FeAlN$_2$O$_8$ (C2, no. 5)
functional: SevenNet-l3i5 (machine-learned potential)
remark: without LO-TO splitting
highest Γ-point phonon frequency: 1035 cm⁻¹

chalcopyrite ZnSnSb$_2$
functional: PET-MAD-S 1.6 (machine-learned potential)
remark: without LO-TO splitting
highest Γ-point phonon frequency: 203 cm⁻¹